formula & space group & case & functional & remark & result \\
\hline
Hf$_2$TaS$_5$Te & P3m1 & -0.8% equibiaxial strain in (0001) & rMS-RPBEl & - & electronic DOS in a window of about ±0.2 eV centered on the Fermi energy 0.349 states/eV per atom \\
Y$_4$Zn$_3$Ga & R$\bar{3}$m & uniaxial strain ∥ [1$\bar{1}$00]: +1.2% & DFT-PBEsol & - & electronic DOS in a window of about ±0.2 eV centered on the Fermi energy 0.947 states/eV per atom; total energy per atom referenced to zero strain 0.933 meV per atom; uniaxial stress (+ tensile, − compressive) 1.196 GPa \\
Ti4NiGaN2 & P-6m2 & -1% uniaxial strain along [1-100] & DFT (LDA) & - & electronic DOS in a window of about ±0.2 eV centered on the Fermi energy 0.738 states/eV per atom \\
Fe4CoAs4 & I4/m & - & DFT (r2SCAN) & - & electronic DOS in a window of about ±0.2 eV centered on the Fermi energy 0.805 states/eV per atom \\
Ge$_3$Si$_4$C$_3$ & R3m & - & SCAN+rVV10 & doubtful & electronic DOS in a window of about ±0.2 eV centered on the Fermi energy 0.126 states/eV per atom \\
InSc$_3$N$_3$Sb & P3m1 & - & hybrid DFT (HSE06) & - & electronic DOS in a window of about ±0.2 eV centered on the Fermi energy 0.208 states/eV per atom \\
Mn6NiBi2 & P-62m & -3% biaxial strain in the (10-10) plane, other dimensions held & DFT (r2SCAN) & - & electronic DOS in a window of about ±0.2 eV centered on the Fermi energy 0.278 states/eV per atom; highest spin magnetic moment among all atomic sites 4.052 μ_B; total energy per atom referenced to zero strain 14.28 meV per atom; average of the two in-plane principal stresses (tension taken as positive) -4.349 GPa \\
Ti$_2$ZrMoC$_4$ & C2/m & - & optB88-vdW & - & electronic DOS in a window of about ±0.2 eV centered on the Fermi energy 0.355 states/eV per atom \\
Ni3AgSb2Bi & Cm & +0.75% uniaxial strain along [001] & DFT-PBEsol & - & electronic DOS in a window of about ±0.2 eV centered on the Fermi energy 0.458 states/eV per atom; total energy per atom referenced to zero strain 0.365 meV per atom; uniaxial stress (+ tensile, − compressive) 0.795 GPa \\
Hf$_4$ZrVN$_4$ & Cm & - & hybrid DFT (HSE06) & - & electronic DOS in a window of about ±0.2 eV centered on the Fermi energy 0.353 states/eV per atom \\
ScV$_2$ & P6/mmm & +2% equibiaxial strain in (0001) & hybrid DFT (HSE06) & - & electronic DOS in a window of about ±0.2 eV centered on the Fermi energy 0.557 states/eV per atom; average Fermi velocity 4.168 10⁵ m/s; average of the two in-plane principal stresses (tension taken as positive) 5.535 GPa \\
In$_3$Ba$_2$SrAsSb$_2$ & Amm2 & - & PBEsol+D3(BJ) & - & electronic DOS in a window of about ±0.2 eV centered on the Fermi energy 0.451 states/eV per atom \\
CaAuGa6 & P4/mmm & at 15 GPa & DFT-PBEsol & - & electronic DOS in a window of about ±0.2 eV centered on the Fermi energy 0.191 states/eV per atom \\
Ba$_2$MnTaO$_6$ & Fm$\bar{3}$m & at the lattice parameters of Ba$_2$YbTaO$_6$ & MGGAC & - & electronic DOS in a window of about ±0.2 eV centered on the Fermi energy 0.175 states/eV per atom; spin polarization around the Fermi energy 100 %; highest spin magnetic moment among all atomic sites 3.982 μ_B \\
Pd$_2$NiSn$_4$ & R$\bar{3}$m & uniaxial strain ∥ [1$\bar{1}$00]: +3% & hybrid DFT (HSE06) & - & electronic DOS in a window of about ±0.2 eV centered on the Fermi energy 0.292 states/eV per atom; total energy per atom referenced to zero strain 3.704 meV per atom; uniaxial stress (+ tensile, − compressive) 1.840 GPa \\
Co3GeSi & Cmcm & -1.6% biaxial strain in the (001) plane & DFT-PBEsol & - & electronic DOS in a window of about ±0.2 eV centered on the Fermi energy 0.541 states/eV per atom; spin polarization around the Fermi energy -3.21 %; highest spin magnetic moment among all atomic sites 0.600 μ_B; average of the two in-plane principal stresses (tension taken as positive) -5.483 GPa \\
CaRuCuSi$_2$ & I$\bar{4}$m2 & -1.5% biaxial strain parallel to (001), zero out-of-plane strain & DFT-PBEsol & - & electronic DOS in a window of about ±0.2 eV centered on the Fermi energy 0.540 states/eV per atom; average of the two in-plane principal stresses (tension taken as positive) -3.958 GPa \\
BaLaFe$_2$O$_5$ & P4/mmm & without spin polarization & DFT-PBEsol & - & electronic DOS in a window of about ±0.2 eV centered on the Fermi energy 1.280 states/eV per atom \\
PuCo$_2$ & Fd$\bar{3}$m & - & PBEsol+SOC & doubtful: the run may have ended in a false, metastable or unconverged electronic or spin state & electronic DOS in a window of about ±0.2 eV centered on the Fermi energy 3.185 states/eV per atom; highest spin magnetic moment among all atomic sites 0.025 μ_B \\
NbCo$_3$Al$_2$ & P4/mmm & - & hybrid DFT (HSE06) & - & electronic DOS in a window of about ±0.2 eV centered on the Fermi energy 0.334 states/eV per atom \\
PdNO$_2$F$_6$ & Cmmm & - & rev-vdW-DF2 & - & electronic DOS in a window of about ±0.2 eV centered on the Fermi energy 0.672 states/eV per atom; spin polarization around the Fermi energy -61.15 %; highest spin magnetic moment among all atomic sites 0.366 μ_B \\
ScRhGe & P-62m & -1.6% uniaxial strain along [11-20] & DFT (r2SCAN) & - & electronic DOS in a window of about ±0.2 eV centered on the Fermi energy 0.344 states/eV per atom; total energy per atom referenced to zero strain 2.582 meV per atom; uniaxial stress (+ tensile, − compressive) -3.317 GPa \\
Co$_5$CuAl$_4$ & P4/mmm & - & PBEsol+SOC & - & electronic DOS in a window of about ±0.2 eV centered on the Fermi energy 0.718 states/eV per atom; highest spin magnetic moment among all atomic sites 0.438 μ_B; largest orbital moment magnitude on any atom 0.023 μ_B \\
Pt$_5$NiPdSi$_2$ & I$\bar{4}$m2 & +1% equibiaxial strain in (001) & DFT-PBEsol & - & electronic DOS in a window of about ±0.2 eV centered on the Fermi energy 0.676 states/eV per atom; total energy per atom referenced to zero strain 1.813 meV per atom; average of the two in-plane principal stresses (tension taken as positive) 1.850 GPa \\
B19 VPt & Pmma & at 10 GPa & DFT-PBEsol & - & electronic DOS in a window of about ±0.2 eV centered on the Fermi energy 0.928 states/eV per atom; average Fermi velocity 3.300 10⁵ m/s \\
Hf$_4$Mo$_3$ & R$\bar{3}$m & at the lattice parameters of Nb$_4$Mo$_3$ & SCAN+rVV10 & - & electronic DOS in a window of about ±0.2 eV centered on the Fermi energy 1.153 states/eV per atom \\
ZrSeTe & P3m1 & +2.4% equibiaxial strain in (0001) & hybrid DFT (HSE06) & - & electronic DOS in a window of about ±0.2 eV centered on the Fermi energy 0.105 states/eV per atom \\
VRu$_5$ & Cmmm & - & DFT (r2SCAN) & - & electronic DOS in a window of about ±0.2 eV centered on the Fermi energy 1.060 states/eV per atom \\
MnNbS$_4$ & P2/m & - & r2SCAN+D3(BJ) & - & electronic DOS in a window of about ±0.2 eV centered on the Fermi energy 0.353 states/eV per atom; spin polarization around the Fermi energy 38.85 %; highest spin magnetic moment among all atomic sites 3.524 μ_B \\
LiGe$_2$ & R$\bar{3}$m & - & DFT (r2SCAN) & - & electronic DOS in a window of about ±0.2 eV centered on the Fermi energy 0.324 states/eV per atom; average Fermi velocity 7.067 10⁵ m/s; polycrystalline shear modulus in the Voigt-Reuss-Hill approximation 28.88 GPa; E$_{VRH}$ 68.50 GPa; stiffness matrix element C11 113.2 GPa; stiffness matrix element C12 28.98 GPa \\
CoPd$_3$GeSi$_3$ & Pm & - & r2SCAN+rVV10 & - & electronic DOS in a window of about ±0.2 eV centered on the Fermi energy 0.260 states/eV per atom \\
Gd$_2$NBi & P4/nmm & - & PBEsol+SOC & - & electronic DOS in a window of about ±0.2 eV centered on the Fermi energy 0.216 states/eV per atom; highest spin magnetic moment among all atomic sites 6.776 μ_B; largest orbital moment magnitude on any atom 0.051 μ_B \\